Simulation summary

Calculations on tetragonal SiS2 in I-42d (+0.75% uniaxial strain along [110]) with r2SCAN meta-GGA yield a ΔE vs. the undeformed cell of 0.091 meV atom⁻¹ and an applied uniaxial stress (σ > 0 for tension) of 0.225 GPa.

Calculations on GaAl2P2As in I-4m2 with r²SCAN+D3(BJ) yield an average volume per atom of 21.1 Å³/atom.